Calculated properties

[ωB97M-V/SMD//B3LYP-D4] Si(SiH3)(OH)2-H + H2O2 + F⁻ reaction in water oxidizing the Si-H bond (silicon cluster model), 3 extra waters included explicitly, relative to the preassociated etchant at 1 M, multistep oxidation path (remark: this method missed its lab check; probably too high, as this functional overestimates saddles with a long O-O bond): electronic energy of the second transition state relative to the separated reactants (H-O forms, Si-H breaks, O-O breaks and 2 H transfers) = 57.7 kJ/mol
[r2SCAN+rVV10//rev-vdW-DF2] (CH3)2NNH2(ads) → CH3N(CH2)NH2(ads) + H(ads) on Ru(0001) at a CH2CHCHCH2 precoverage of 2.0 nm⁻², cell cross-section 1.02 nm^2 (remark: the same calculation in rev-vdW-DF2 missed its lab check on clean surfaces' barriers; any barrier to entering the layer is left out): apparent activation energy relative to the gas-phase reactant = -0.81 eV
[r2SCAN-D4/SMD//B3LYP-D4] Ge–Ge oxidation by H2O2(aq) in the GeH2(GeH3)-GeH3 cluster model of Ge, cluster-continuum, 1 added explicit waters, etchant at 1 M, single-step oxidative path (remark: this method missed its lab check): Gibbs free energy of the reactant complex relative to the separated reactants at 25 °C = 29.4 kJ mol⁻¹, TS free energy vs. isolated reactants (2 new Ge-O bonds, Ge-Ge and O-O cleaved) at 25 °C = 154.2 kJ mol⁻¹, ΔG(separated reactants → product complex) at 25 °C = -321.8 kJ mol⁻¹
[r2SCAN+rVV10] layered hexagonal GaN co-doped with 25 cat% Be and 25 cat% Ge, held flat, fully relaxed Ga24Be12Ge12N48 supercell, one special quasi-random structure: V/N_cation = 20.78 Å^3, c/a lattice parameter ratio = 1.525
[r2SCAN+rVV10 with PBEsol's Born charges and ε∞] (Al_Mg)_2(V_Mg)_1 in rock-salt MgO, 16-f.u. cell, minimum-energy arrangement found, unstressed, SG I4/mmm, axes of the pseudocubic cell labeled a ≤ b ≤ c, single domain, T = 0 K, fixed strain (remark: not checked against measurements; r2SCAN+rVV10 misses the rise in permittivity seen in real (Be,Mg)O films): differential permittivity along a averaged over fields from −1 to +1 MV/cm = 22.8, dielectric polarisation induced along a by a 1 MV cm⁻¹ field = 1.93 μC cm⁻², energy storage density at 1 MV/cm along the a axis = 0.93 J/cm³
[HSE06 on r2SCAN geometries] amorphous GaZnO_x (Ga/Zn = 2/1), O atom (bonded to 2 Ga and 1 Zn; 2.43 Å from the defect) at an O vacancy with one H 2.0 Å away (charge -1; as H on metal; the missing O was bonded to 2 Ga and 2 Zn; the metals nearest to the vacant site are Ga at 1.5 Å, Zn at 1.6 Å, Ga at 2.0 Å, Zn at 2.7 Å and Zn at 2.8 Å) (remark: such values missed their lab check; a learned potential made the glass; metals trap two of the electrons): oxygen-17 quadrupolar coupling C_Q = -2.85 MHz
[G0W0@ωB97X-D3(BJ)//ωB97X-D3(BJ)] gaseous SnH(OH)3, name: hydridotrihydroxotin: binding energy of the occupied level numbered 1 from the HOMO, degenerate sets counted once = 11.6 eV
[r2SCAN+rVV10] Si(100)-(2×1), with one H on each dimer atom, reaction Si-H* + AlH3(NMe3) → Si-AlH2(NMe3)* + H2 (ligand exchange on a hydrogen-ended surface), 1.18 nm² cell (remark: its k-points omit Γ, so the gap may be too wide): position of the reacted slab's lowest empty electronic state relative to E_vac after release of any product gas = -2.57 eV